First-principles data

| compound | case | method | remark | lattice contribution to the thermal conductivity at 200 K [W/mK] | lattice contribution to the thermal conductivity at 400 K [W/mK] | lattice contribution to the thermal conductivity at 600 K [W/mK] |
|---|---|---|---|---|---|---|
| beta-gallia | substitutional tungsten on the gallium site, six-fold coordinated Ga site, charge +2, 1 unpaired spin, without free-carrier scattering, 1e20 cm⁻³, directional average | PBEsol (partly with r2SCAN force constants) + T-matrix and Boltzmann transport | the same calculation in r2SCAN missed its lab check on dopants that give free carriers; the defect's scattering is probably a little low; leaves out scattering by the defect's spin or reorientation | 19.5 | 10.1 | 6.92 |